Q: What does DFT (PBEsol) give for Ta$_2$O$_5$ (space group Pmmn) (-3% uniaxial strain along [001])?
A: The largest Ta–ligand distance in the first coordination shell is 2.226 angstrom and the mean ε$_{trans}$ is 0.259 %.